First-principles data

formula & space group & system & functional & remark & result \\
\hline
scandium aluminum nitride (ScAl3N4) & R3m & biaxially strained by -0.75% in the (11-20) plane & LDA & - & direction-averaged hole mass mh (harmonic mean) 1.087 m_0 \\
lithium bismuth oxide (LiBiO2) & P4/nmm & - & r²SCAN+D3(BJ) & - & direction-averaged hole mass mh (harmonic mean) 0.384 m_0; median optical transition energy E_med 4.606 eV \\
Ga5Al3Se7S & P3m1 & at 1 GPa & mTASK & - & direction-averaged hole mass mh (harmonic mean) 1.417 m_0 \\
Al2Se3 & Imm2 & - & PBEsol & - & direction-averaged hole mass mh (harmonic mean) 0.854 m_0 \\
MgGa2S4 (magnesium thiogallate) & R3m & - & PBEsol & doubtful & direction-averaged hole mass mh (harmonic mean) 0.821 m_0 \\
cesium lithium cadmium selenide (CsLiCdSe2) & Cm & - & LDA & - & direction-averaged hole mass mh (harmonic mean) 0.744 m_0 \\
C4H21NO6 & P21/m & at 1 GPa & TASK & doubtful & direction-averaged hole mass mh (harmonic mean) 5.225 m_0 \\
NaMg2AlSeS3 & Cm & biaxially strained by -2% in the (010) plane & HSE06 & doubtful & direction-averaged hole mass mh (harmonic mean) 1.639 m_0 \\